First-principles data

| formula | symmetry | case | method | remark | result | experimental value |
|---|---|---|---|---|---|---|
| LiMg2Ag | Fm-3m | +0.75% uniaxial strain along [111] | PBE | - | density of states within about 0.2 eV of the Fermi level 0.345 states/eV per atom; mean Fermi velocity 10.32 10⁵ m/s; energy relative to the unstrained cell 0.254 meV/atom; uniaxial stress, positive in tension 0.677 GPa | - |
| CoPdSi4 | R-3m | external pressure of 10 GPa | PBEsol | - | density of states within about 0.2 eV of the Fermi level 0.174 states/eV per atom | - |
| CaCdSn2 | P4/mmm | - | optB88-vdW | - | density of states within about 0.2 eV of the Fermi level 0.445 states/eV per atom | - |
| V3Fe3Co2 | P-4m2 | -0.5% biaxial strain in the (001) plane | PBEsol | - | density of states within about 0.2 eV of the Fermi level 0.899 states/eV per atom; spin polarisation near the Fermi level 5.54 %; largest spin moment on one atom 2.254 μB; energy relative to the unstrained cell 0.614 meV/atom; mean in-plane stress, positive in tension -1.581 GPa | - |
| ZnHgSb | P4/nmm | constrained to the NaZnSb lattice | PBE | - | density of states within about 0.2 eV of the Fermi level 0.453 states/eV per atom | - |
| A15 Mo3Os | Pm-3n | +2.4% biaxial strain in the (001) plane | r2SCAN | - | density of states within about 0.2 eV of the Fermi level 0.999 states/eV per atom; energy relative to the unstrained cell 30.27 meV/atom; mean in-plane stress, positive in tension 12.64 GPa | - |
| NiAs-type NiBi | P63/mmc | +1% uniaxial strain along [0001] | r2SCAN+SOC | - | density of states within about 0.2 eV of the Fermi level 0.658 states/eV per atom; mean Fermi velocity 5.334 10⁵ m/s; energy relative to the unstrained cell 0.435 meV/atom; uniaxial stress, positive in tension 0.743 GPa | - |
| CaAl2Ge2 | P-3m1 | - | PBE | - | density of states within about 0.2 eV of the Fermi level 0.109 states/eV per atom | - |
| Ni2Ir2SiGe3 | Pm | under biaxial strain of +2% in the (001) plane | PBEsol | - | density of states within about 0.2 eV of the Fermi level 0.311 states/eV per atom; energy relative to the unstrained cell 9.318 meV/atom; mean in-plane stress, positive in tension 5.316 GPa | - |
| Pt3MgN3F3 | Pm | (001) plane strained biaxially by -3%, remaining dimensions unchanged | LDA | - | density of states within about 0.2 eV of the Fermi level 0.302 states/eV per atom; energy relative to the unstrained cell 31.99 meV/atom; mean in-plane stress, positive in tension -12.65 GPa | - |
| Cu | - | - | AM05 | - | density of states within about 0.2 eV of the Fermi level 0.285 states/eV per atom; mean Fermi velocity 11.34 10⁵ m/s; elastic constant C11 212.4 GPa; elastic constant C12 152.4 GPa; elastic constant C44 104.5 GPa | C11 166.1 GPa (single crystal), C12 123 GPa (fcc, single crystal, 298 K), C44 75.4 GPa (fcc) |
| ZrNiSi2 | Pmn21 | +1.6% biaxial strain in the (001) plane | PBEsol | - | density of states within about 0.2 eV of the Fermi level 0.286 states/eV per atom | - |
| Zr2GeSi3 | C2 | - | PBE | - | density of states within about 0.2 eV of the Fermi level 0.330 states/eV per atom | - |
| SnNiAg2 | F-43m | under uniaxial strain of -1% in the [001] direction | LAK | - | density of states within about 0.2 eV of the Fermi level 0.377 states/eV per atom; mean Fermi velocity 8.930 10⁵ m/s | - |
| NiMnSSe | - | freestanding sheet | r2SCAN | - | density of states within about 0.2 eV of the Fermi level 0.442 states/eV per atom | - |
| AlZnLi2 | Fm-3m | - | PBE | - | density of states within about 0.2 eV of the Fermi level 0.279 states/eV per atom; shear modulus (Hill average) 21.58 GPa; Young's modulus (Hill average) 54.71 GPa; elastic constant C11 43.75 GPa; elastic constant C12 37.04 GPa; elastic constant C44 56.84 GPa | - |
| InH2F | P4/mmm | +1.5% strain along the [001] axis, no transverse cell relaxation | optB86b-vdW | - | density of states within about 0.2 eV of the Fermi level 0.068 states/eV per atom | - |
| NbP | P-6m2 | - | SCAN | - | density of states within about 0.2 eV of the Fermi level 0.213 states/eV per atom; mean Fermi velocity 3.499 10⁵ m/s | - |
| HfTiNb2N4 | P2/m | +1.5% biaxial strain in the (001) plane | r2SCAN+rVV10 | - | density of states within about 0.2 eV of the Fermi level 0.397 states/eV per atom | - |
| TaNb3C2N2 | Pmm2 | +0.5% biaxial strain in the (001) plane | PBEsol | - | density of states within about 0.2 eV of the Fermi level 0.540 states/eV per atom; energy relative to the unstrained cell 1.165 meV/atom; mean in-plane stress, positive in tension 3.575 GPa | - |
| ZnPd3 | R-3m | constrained to the Cu3Zn lattice | LDA | - | density of states within about 0.2 eV of the Fermi level 0.653 states/eV per atom; mean Fermi velocity 5.062 10⁵ m/s | - |
| ScNbS3 | R-3 | - | PBE | doubtful | density of states within about 0.2 eV of the Fermi level 0.537 states/eV per atom | - |
| Ti3Hf2N5 | C2/m | under uniaxial strain of +2.25% in the [001] direction | PBE | - | density of states within about 0.2 eV of the Fermi level 0.407 states/eV per atom; energy relative to the unstrained cell 5.629 meV/atom; uniaxial stress, positive in tension 7.684 GPa | - |
| SnHfS4 | C2/m | - | PBE | doubtful | density of states within about 0.2 eV of the Fermi level 0.070 states/eV per atom | - |